Task: estimate the PBE result for MnRhAs (space group Pnma) (transition: Curie).
Answer: ΔE (magnetically ordered → spin-disordered) 117 meV per spin, ratio of spin-disordered to spin-ordered local moment magnitude 102 % and pressure difference Δp (magnetically disordered minus ordered) 1.4 GPa

Q: What does r²SCAN give for BaFe$_2$O$_4$ (barium monoferrite) (space group Ama2) (transition: Néel)?
A: The ΔE (magnetically ordered → spin-disordered) is 224 meV per spin, the ratio of spin-disordered to spin-ordered local moment magnitude is 102 % and the pressure difference Δp (magnetically disordered minus ordered) is 1.9 GPa.

Task: estimate the PBE result for MnFeBeB (space group Pmc2$_1$) (transition: Curie).
Answer: ΔE (magnetically ordered → spin-disordered) 154 meV per spin, ratio of spin-disordered to spin-ordered local moment magnitude 82 % and pressure difference Δp (magnetically disordered minus ordered) -1.9 GPa

Task: estimate the PBE result for Mn$_2$BiSb (space group P-6m2) (transition: Curie).
Answer: ΔE (magnetically ordered → spin-disordered) 118 meV per spin, ratio of spin-disordered to spin-ordered local moment magnitude 98 % and pressure difference Δp (magnetically disordered minus ordered) -0.1 GPa